Calculated properties

formula & case & functional & remark & result \\
\hline
Ni(dmap)2 adsorbed on Ni/Si-terminated NiSi(111) precovered with 2.6 H per nm² & 1.54 nm² cell, dmap: 1-dimethylamino-2-propoxide & rev-vdW-DF2 & - & longest C-N bond length in the adsorbate 1.50 Å; Ni–N bond length in the adsorbate 2.09 Å \\
SiH3N(CH3)2 adsorbed on Si-terminated tetragonal MoSi2(112) precovered with 8.1 CO per nm² & 1.24 nm² cell & rev-vdW-DF2 & the surface itself rearranges; the layer rearranges into a lower form than its reference; the layer has a lower arrangement that the search missed; may include a further rebuilding of the surface & longest C-N bond length in the adsorbate 1.45 Å; N–Si bond length in the adsorbate 1.74 Å; longest Si-H bond length in the adsorbate 1.50 Å \\